First-principles data

Within PBEsol+D3(BJ), a sheet of GaSbBr6 (+6% biaxial strain in its plane) is found to have an ionisation energy of 7.02 eV.
Within r2SCAN+SOC, ZrTa₂C₃ [No. 164] (under uniaxial strain of +2.4% in the [0001] direction) is found to have a cell volume per atom of 11.8 Å^3/atom.